Simulation summary

compound  system  theory  remark  stable charge state throughout the Si band gap [e]
near-interface Si dangling-bond defect in HfSiO4/Si(001) (three Si neighbors) after substitution of P for the undercoordinated atom  0.6 Å from the bottom HfSiO4/Si(001) interface (interface 2), on the Si side  DFT (r2SCAN)  one site in one model; shallow levels aren't counted  0.00
interstitial O near the interface of Si4O5N2 on Si(001)  2.3 Å into the Si from interface 1, bonded to 2 Si at charge 0  hybrid DFT (HSE06)  one site in one model; shallow levels aren't counted  0.00
interstitial oxygen near the interface between HfO2 and Si(001)  8.0 Å into the Si from interface 2, the lower (001) face of Si against HfO2, bonded to 2 Si at charge 0  DFT (r2SCAN)  one site in one model; shallow levels aren't counted  0.00
Si dangling bond (backed by two O and one Si) with added OH near the interface of SiO2 on Si(111)  1.4 Å from interface 1 on the amorphous SiO2 side  DFT (r2SCAN)  one site in one model; shallow levels aren't counted; a lower structure may be missing  0.00
O interstitial near the interfaces of a Hf0.5Zr0.5O2/SiO2/Si(001) gate stack  1.5 Å into the amorphous SiO2 from interface 2, the first interface of SiO2 with Hf0.5Zr0.5O2, bonded to 1 O + 1 Si at charge 0, bonded to 2 Si at charge -2  HISS  one site in one model; shallow levels aren't counted  -2
B occupying a lattice site of Si with additional H near the interface between a film of Si3N4 and its Si(001) substrate  0.7 Å from interface 1 on the Si side  hybrid DFT (HSE06)  one site in one model; shallow levels aren't counted; includes a wider rearrangement of the stack  0.00
V_O defect in the interface region of Si2N2O on Si(001)  2.3 Å from interface 1 in a-Si2N2O, coordinated by 2 Si  HISS  one site in one model; shallow levels aren't counted  0.00